Simulation summary

compound, symmetry, case, theory, result
Fe1 Pb2 Si2 Ta1, C2/m, -, WC, net magnetic moment 0.4 μB per atom
Ge1 In2 O7 Si1, Cm, under biaxial strain of -3% in the (001) plane, MACE-MPA-0 (machine-learned potential), volume 13 Å³ per atom
Ba2 F12 Ni2 V1, P-1, -, PBE+U, formation energy -3.2 eV per atom
B3 Ni1 Pd2, Cmcm, +2% uniaxial deformation along [010], GGA-PBEsol, "density of states within about 0.4 eV of the Fermi level 0.310 states/eV per atom; energy relative to the unstrained cell 2.255 meV/atom; uniaxial stress, positive in tension 3.772 GPa"